Calculated properties

With r2SCAN+U, we obtain for the neutral O vacancy (VO) in CaCdMn11Al7Si11O44(AsO4) (space group P1) (under oxygen-rich conditions) a formation energy of 2.09 eV.
Calculations on Dy2CF2 (space group R-3m) with r2SCAN+rVV10 yield a shear modulus of 37 GPa and a Young's modulus of 92 GPa.
With DD-RSH-CAM with spin-orbit coupling, we obtain for BiTeO4 (space group Cc) a computed band gap of 4.38 eV.
Calculations on Cu2HgSiTe3Se (space group Cm) with r2SCAN+rVV10 yield a volume of 26.2 Å³/atom.
Calculations on Pb2YSbO6 (space group R3) with HSEsol yield a computed least direct gap of 4.08 eV, a density of 8.44 g/cm³ and an energy above competing phases of 28 meV/atom.
Calculations on the Ba3HfSnSe4S3 (21-31) surface (space group P6_3) with r2SCAN+rVV10 (remark: perhaps lowered by a distortion) yield a surface energy of 0.61 J/m2.
With r2SCAN, we obtain for EuUS2 (space group P4/nmm) a largest atomic moment of 6.73 μB, a magnetisation of 0.00 T, a size of the spin polarisation at Fermi level of 0.00 % and a lead of parallel spins over the best other order of -9 meV per magnetic atom.
Calculations on Er8MnAl7O24 (space group P-1) with r2SCAN0 (remark: 4f moments left out; the magnetic order is undecided) yield a magnetic moment of 0.10 μB/atom.
With r2SCAN, we obtain for K4SnSe4 (space group Pnma) a formation energy of -1.21 eV/atom.
With a learned potential, on a structure that the potential relaxed and DFT didn't, we obtain for Zr4N5 (space group I4/m) a volume by a learned potential, on a structure that it relaxed and DFT didn't of 12.84 Å³ per atom, a formation energy by a learned potential, on a structure that it relaxed and DFT didn't of -1.684 eV per atom and an energy above rivals by a learned potential, on a structure that it relaxed and DFT didn't of 59 meV per atom.
With r2SCAN, we obtain for Mn2ThU7N16 (space group Amm2) a largest atomic moment of 2.51 μB, a magnetisation of 0.07 T and a lead of parallel spins over the best other order of -142 meV per magnetic atom.
Calculations on Sc13Hf15N29 (space group P1) with r2SCAN+rVV10 yield a computed band gap of 0.00 eV.